Simulation summary

1. Cd4SSeTe2 (space group R3m, rhombohedral), (0001)-plane biaxial strain: -0.5%: DSH+SOC calculated bandgap 0.88 eV
2. MgBeGe2AsP3 (space group P1, triclinic): DD-RSH-CAM calculated bandgap 1.70 eV